First-principles data

[DFT-LDA] bilayer of α-In2Se3 (fourfold side down) midway between AbBcA BcCaB and AbBcA CaAbC stacking, stacking sequence read from the bottom up, capital letters denote anions (remark: not checked against measurements; rough, as the gap is nearly or fully closed; a layer's own planes slip at some shifts, so it may keep its form only by symmetry): energy relative to AbBcA BcCaB stacking = 30.72 meV per unit cell, interlayer spacing between the facing atomic planes = 2.994 Å, electrostatic potential step (vacuum above minus below) = -2054.6 mV